Simulation summary

| Crystal | Case | Theory | Remark | Result |
|---|---|---|---|---|
| originally adsorbate-free amorphous InGaZnO4 following an uptake of 6.0 HBr per nm² | 1.16 nm² cell | r2SCAN+rVV10 | a rebuilt layer, which a real surface needn't reach; one patch of a glass that a learned potential made | mean Bader charge of lifted surface Zn bonded to 3 Br from the added atoms, before modification 1.28 e; mean Bader charge of lifted surface Zn bonded to 3 Br from the added atoms, after modification 1.08 e; mean bond length before surface treatment for the retained back bonds to oxygen of a lifted surface zinc atom binding 3 added Br 1.822 angstrom; d_avg of uncleaved zinc–oxygen back bonds once the surface is modified (lifted surface Zn carrying 3 added Br) 2.000 angstrom |
| hydroxylated rutile SnO2(110), with 4.7 terminal OH and 4.7 bridging OH per nm², after replacing 0.8 OH per nm² by F | 1.29 nm² cell | r2SCAN+rVV10 | sensitive to the slab's thickness | q_Sn from Bader analysis before modification, averaged over surface Sn that will bond to 1 added F 2.60 e; mean atoms-in-molecules (AIM) Bader charge after the modification for surface Sn having 1 added F in its coordination shell 2.65 e; ⟨d(Sn–O)⟩ of the intact back bonds before modification for surface Sn bonded to 1 of the added F atoms 2.078 angstrom; ⟨d(Sn–O)⟩ of the intact back bonds after modification for surface Sn bonded to 1 of the added F atoms 2.068 angstrom |
| Br/RuAl(110) with 4.0 Br atoms nm⁻² adsorbed on the originally clean surface | 1.00 nm² cell | r2SCAN+rVV10 | r2SCAN+rVV10's magnetism here may be an artefact | q_Al from Bader analysis before modification, averaged over surface Al that will bond to 1 added Br 1.72 e; mean atoms-in-molecules (AIM) Bader charge after the modification for surface Al having 1 added Br in its coordination shell 1.95 e; ⟨d(Al–Ru)⟩ of the intact back bonds before modification for surface Al bonded to 1 of the added Br atoms 2.574 angstrom; ⟨d(Al–Ru)⟩ of the intact back bonds after modification for surface Al bonded to 1 of the added Br atoms 2.590 angstrom |
| hydroxylated monoclinic HfO2(001), with 7.6 bridging OH per nm², after replacing 7.6 OH per nm² by Br | 1.05 nm² cell | r2SCAN+rVV10 | - | q_Hf from Bader analysis before modification, averaged over surface Hf that will bond to 1 added Br 2.70 e; mean atoms-in-molecules (AIM) Bader charge after the modification for surface Hf having 1 added Br in its coordination shell 2.59 e; ⟨d(Hf–O)⟩ of the intact back bonds before modification for surface Hf bonded to 1 of the added Br atoms 2.154 angstrom; ⟨d(Hf–O)⟩ of the intact back bonds after modification for surface Hf bonded to 1 of the added Br atoms 2.062 angstrom |
| initially pristine α-Al2O3(0001) with HCl adsorbed at 7.3 nm⁻² | 1.37 nm² cell | r2SCAN+rVV10 | a rebuilt layer, which a real surface needn't reach | mean Bader charge of lifted surface Al bonded to 4 Cl from the added atoms, before modification 2.55 e; mean Bader charge of lifted surface Al bonded to 4 Cl from the added atoms, after modification 2.47 e |
| H/TiN(100) with 5.6 H atoms nm⁻² adsorbed on the originally clean surface | 0.71 nm² cell | r2SCAN+rVV10 | a rebuilt layer, which a real surface needn't reach | q_Ti from Bader analysis before modification, averaged over surface Ti that will bond to 1 added H 1.81 e; mean atoms-in-molecules (AIM) Bader charge after the modification for surface Ti having 1 added H in its coordination shell 1.74 e; ⟨d(Ti–N)⟩ of the intact back bonds before modification for surface Ti bonded to 1 of the added H atoms 2.100 angstrom; ⟨d(Ti–N)⟩ of the intact back bonds after modification for surface Ti bonded to 1 of the added H atoms 2.081 angstrom |
| initially bare monoclinic ZrO2 (-111) surface after exchanging 5.3 O nm⁻² for 2 Br apiece | 1.33 nm² cell | r2SCAN+rVV10 | a rebuilt layer, which a real surface needn't reach | q_Zr from Bader analysis before modification, averaged over surface Zr that will bond to 1 added Br 2.67 e; mean atoms-in-molecules (AIM) Bader charge after the modification for surface Zr having 1 added Br in its coordination shell 2.64 e; ⟨d(Zr–O)⟩ of the intact back bonds before modification for surface Zr bonded to 1 of the added Br atoms 2.160 angstrom; ⟨d(Zr–O)⟩ of the intact back bonds after modification for surface Zr bonded to 1 of the added Br atoms 2.146 angstrom |
| pristine rutile TiO2(110) after substitution of 2 F for each of 1.7 O/nm² | 1.15 nm² cell | r2SCAN+rVV10 | a rebuilt layer, which a real surface needn't reach; sensitive to the slab's thickness | q_Ti from Bader analysis before modification, averaged over surface Ti that will bond to 1 added F 2.33 e; mean atoms-in-molecules (AIM) Bader charge after the modification for surface Ti having 1 added F in its coordination shell 2.38 e; ⟨d(Ti–O)⟩ of the intact back bonds before modification for surface Ti bonded to 1 of the added F atoms 1.980 angstrom; ⟨d(Ti–O)⟩ of the intact back bonds after modification for surface Ti bonded to 1 of the added F atoms 1.966 angstrom |
| 4H-SiC(0001), with one H on each top Si atom, after adsorbing 2.0 HCl per nm² | 0.98 nm² cell | r2SCAN+rVV10 | a rebuilt layer, which a real surface needn't reach; on the hexagonally stacked one of this polytype's two terraces | q_Si from Bader analysis before modification, averaged over surface Si that will bond to 1 added Cl 2.87 e; mean atoms-in-molecules (AIM) Bader charge after the modification for surface Si having 1 added Cl in its coordination shell 2.94 e; ⟨d(Si–C)⟩ of the intact back bonds before modification for surface Si bonded to 1 of the added Cl atoms 1.879 angstrom; ⟨d(Si–C)⟩ of the intact back bonds after modification for surface Si bonded to 1 of the added Cl atoms 1.858 angstrom |
| initially bare Pd(110), after adsorbing 18.7 Cl per nm² | 0.86 nm² cell | r2SCAN+rVV10 | a rebuilt layer, which a real surface needn't reach; its electronic state is in doubt; r2SCAN+rVV10's magnetism here may be an artefact | mean Bader charge of lifted surface Pd bonded to 4 Cl from the added atoms, before modification -0.02 e; mean Bader charge of lifted surface Pd bonded to 4 Cl from the added atoms, after modification 0.65 e; Pd–Pd distance prior to modification, averaged over the intact back bonds of a lifted surface Pd that ends up bound to 4 added Cl 2.751 angstrom; bond length d_avg after modification (unbroken backbonds to Pd neighbors, lifted surface Pd coordinated to 4 added Cl) 3.032 angstrom |
| H-covered Ge(100) at 3.1 H atoms/nm², starting from the clean p(2×2) buckled-dimer surface | 1.28 nm² cell | r2SCAN+rVV10 | - | q_Ge from Bader analysis before modification, averaged over surface Ge that will bond to 1 added H 0.07 e; mean atoms-in-molecules (AIM) Bader charge after the modification for surface Ge having 1 added H in its coordination shell 0.32 e; initial mean bond distance to back-bonded Ge neighbours, intact bonds, for surface Ge that takes up 1 added H 2.500 angstrom; mean Ge–Ge back-bond length after modification, intact back bonds of surface Ge bonded to 1 added H 2.467 angstrom |
| silanol-terminated α-cristobalite SiO2(101) (4.9 single silanols/nm²) with 2.5 OH/nm² replaced by Cl | 1.63 nm² cell | r2SCAN+rVV10 | - | q_Si from Bader analysis before modification, averaged over surface Si that will bond to 1 added Cl 3.35 e; mean atoms-in-molecules (AIM) Bader charge after the modification for surface Si having 1 added Cl in its coordination shell 3.30 e; ⟨d(Si–O)⟩ of the intact back bonds before modification for surface Si bonded to 1 of the added Cl atoms 1.618 angstrom; ⟨d(Si–O)⟩ of the intact back bonds after modification for surface Si bonded to 1 of the added Cl atoms 1.611 angstrom |
| Cl/W(110) with 7.1 Cl atoms nm⁻² adsorbed on the originally clean surface | 0.85 nm² cell | r2SCAN+rVV10 | - | q_W from Bader analysis before modification, averaged over surface W that will bond to 1 added Cl -0.07 e; mean atoms-in-molecules (AIM) Bader charge after the modification for surface W having 1 added Cl in its coordination shell 0.21 e; initial mean bond distance to back-bonded W neighbours, intact bonds, for surface W that takes up 1 added Cl 2.717 angstrom; mean W–W back-bond length after modification, intact back bonds of surface W bonded to 1 added Cl 2.708 angstrom |
| mixed H/Cl-terminated Si(100)-(2×1), made from the one-H-per-dimer-atom surface by replacing 3.4 H per nm² with Cl | 1.18 nm² cell | r2SCAN+rVV10 | - | q_Si from Bader analysis before modification, averaged over surface Si that will bond to 1 added Cl 0.68 e; mean atoms-in-molecules (AIM) Bader charge after the modification for surface Si having 1 added Cl in its coordination shell 0.67 e; initial mean bond distance to back-bonded Si neighbours, intact bonds, for surface Si that takes up 1 added Cl 2.373 angstrom; mean Si–Si back-bond length after modification, intact back bonds of surface Si bonded to 1 added Cl 2.375 angstrom |
| Cl/GaAs(110) with 17.7 Cl atoms nm⁻² adsorbed on the originally clean surface | 1.35 nm² cell | r2SCAN+rVV10 | a rebuilt layer, which a real surface needn't reach | mean Bader charge of lifted surface As bonded to 2 Cl from the added atoms, before modification -0.63 e; mean Bader charge of lifted surface As bonded to 2 Cl from the added atoms, after modification 0.86 e; mean bond length before surface treatment for the retained back bonds to gallium of a lifted surface arsenic atom binding 2 added Cl 2.417 angstrom; d_avg of uncleaved arsenic–gallium back bonds once the surface is modified (lifted surface As carrying 2 added Cl) 2.488 angstrom |
| initially bare Al(111), after adsorbing 14.5 F per nm² | 0.83 nm² cell | r2SCAN+rVV10 | a rebuilt layer, which a real surface needn't reach | q_Al from Bader analysis before modification, averaged over surface Al that will bond to 1 added F 0.01 e; mean atoms-in-molecules (AIM) Bader charge after the modification for surface Al having 1 added F in its coordination shell 0.42 e; initial mean bond distance to back-bonded Al neighbours, intact bonds, for surface Al that takes up 1 added F 2.836 angstrom; mean Al–Al back-bond length after modification, intact back bonds of surface Al bonded to 1 added F 2.818 angstrom |